First-principles data

* bare W(110) versus amorphous Si$_{3}$N$_{4}$ with 4.3 NH$_{2}$ and 4.3 NH per nm², initial uptake of tetrakis(dimethylamido)hafnium after the inhibitor p-toluidine (100 Pa; a full layer wherever it stays), precursor at 10 Pa: transition-state theory on rev-vdW-DF2//r2SCAN+rVV10 (no better than guessing on published processes) (remark: this method missed its lab check on sticking probabilities; first steps on ideal surfaces, not a film's selectivity; one patch of a glass that a learned potential made; the slab has a lower form; this approach missed its lab check on selectivity) log10 of the relative uptake rate on W(110) versus Si$_{3}$N$_{4}$ at 150 °C -4.3, log10 of the relative uptake rate on W(110) versus Si$_{3}$N$_{4}$ at 250 °C -3.5, log10 of the relative uptake rate on W(110) versus Si$_{3}$N$_{4}$ at 350 °C -3.0
* amorphous form of ZrF$_{4}$, reaction Zr(acac)* + F* + Sn(acac)2(g) → Zr(acac)2* + SnF(acac)(g) at a top Zr atom (originally bonded to 6 F), 1.39 nm² cell: r2SCAN+rVV10 (remark: not checked against measurements; a state may be metastable; crowded by its periodic images; one site of one small amorphous model) reaction energy of the ligand's uptake -0.76 eV
* sixth transition state in the aqueous cleavage of the Si-N bond of Si(NH2)3-NHSiH3 (a cluster model of silicon nitride) by acid hydrolysis with H3O⁺, 3 further explicit waters, etchant at 1 mol/L, associative path; at this point: H transfer: B3LYP-D4/C-PCM Si(central)–N(leaving) bond length 2.014 angstrom, absolute value of the imaginary frequency 962 1/cm
* splitting of Si(CH$_{3}$)$_{2}$(OH)–OH (a cluster mimicking low-k organosilica) at the Si–O bond by HF and H$_{3}$O⁺ acting together in water, 3 further explicit waters, etchant at 1 mol/L, its parts already together, direct path with no adduct: DLPNO-CCSD(T)/CBS//B3LYP-D4 plus ωB97M-V/SMD solvation (remark: this method missed its lab check; the change with temperature is unreliable) log10 of the per-bond transition state theory rate in s⁻¹ at 80 °C with 1 M preformed etchant complex 1.7
* vitreous Nb$_{2}$O$_{5}$, one He atom, at one cell's bottleneck, in a ring of 6 Nb and 6 O atoms, centred 1.95 Å from the nearest atom of the undisturbed glass, closest contact He to O 2.25 Å: transition-state theory on r2SCAN+rVV10 (remark: not checked against measurements; a learned potential made the glass; uncertain by an order of magnitude or more; a real film may be far more permeable) log10 permeability coefficient (mol m⁻¹ s⁻¹ Pa⁻¹) for that cell at 25 °C, dilute gas -22.6, log10 permeability coefficient (mol m⁻¹ s⁻¹ Pa⁻¹) for that cell at 200 °C, dilute gas -19.0, log10 permeability coefficient (mol m⁻¹ s⁻¹ Pa⁻¹) for that cell at 400 °C, dilute gas -17.3
* gaseous WCl2(OH), name: dichloro(hydroxo)tungsten: binary-encounter-Bethe (BEB) theory on Hartree-Fock orbitals with an ωB97M-V threshold (remark: not checked against measurements; Hartree-Fock's electronic state may differ from DFT's) electron collisional ionisation rate coefficient in a Maxwellian plasma with kT_e = 2 eV 3e-16 m³/s, electron collisional ionisation rate coefficient in a Maxwellian plasma with kT_e = 3 eV 2.4e-15 m³/s, electron collisional ionisation rate coefficient in a Maxwellian plasma with kT_e = 5 eV 1.6e-14 m³/s, electron collisional ionisation rate coefficient in a Maxwellian plasma with kT_e = 10 eV 8.5e-14 m³/s
* hydroxylated ($\bar{1}$11) surface of monoclinic HfO$_{2}$ with 2.3 terminal and 2.3 bridging OH groups per nm², N atom (bonded to 2 C and Zr, and to Hf of the surface) of intact adsorbed ZrCp(NMe2)3, coverage 0.76 per nm²: r2SCAN+rVV10 N–C bond length 1.48 angstrom, N–Zr bond length 2.27 angstrom, adsorbate–substrate bond distance d(N–Hf) 2.41 angstrom, height relative to the topmost heavy atom of the surface before adsorption 0.9 angstrom
* indium gallium zinc oxide InGaZnO$_{4}$ in #10, bromine interstitial (Br$_{i}$), with its cations ordered, in the lowest form on its migration path: PBEsol (remark: a rival form or path lies close; not checked against measurements) relaxation volume ΔV$_{rel}$ of the +1 charge state, Fermi energy at the valence band edge 25.8 Å³, relaxation volume ΔV$_{rel}$ of the +1 charge state, Fermi energy at the conduction band edge 29.1 Å³
* Cu2O in Pn-3m, vacancy of Cu next to interstitial H, in its lowest form at each charge: DD-r2SCAN (remark: not checked against measurements) lowest principal value of the force dipole tensor at defect charge q = 0 (positive when it dilates the crystal) -12.9 eV, intermediate eigenvalue of the elastic dipole tensor in charge state 0 (positive for lattice expansion) -10.8 eV, maximum eigenvalue of the elastic dipole tensor P$_{ij}$ for q = 0 (positive = expansive) -10.8 eV
* interstitial metal atom, In, in a-SiN:H with hydrogen concentration of 20 at.%, charge +1, Fermi level at mid-gap, mean over cells' lowest sites: r2SCAN+rVV10 on r2SCAN geometries (remark: not checked against measurements; the glass is a bond-switching model; the guest binds to a flaw of the glass in some cells) dissolution energy relative to bulk In 1.14 eV, E$_{sol}$ (ref. free In atom) -1.51 eV
* the reaction cyclo[CH(SiI)CHCHCHCH]* → cyclo[CH(Si)CHCHCHCH]* + I* on Co/Si-terminated CoSi(100): rev-vdW-DF2 (remark: not checked against measurements) reaction energy with each species adsorbed separately 0.29 eV
* the gas-phase dissociation CoCl(tmeda)⁺ → Co(tmeda) + Cl⁺, tmeda: tetramethylethylenediamine: ωB97M-V//ωB97X-D3(BJ) (remark: not checked against measurements; a ground state's spin is unsure) fragmentation energy at 0 K 12.71 eV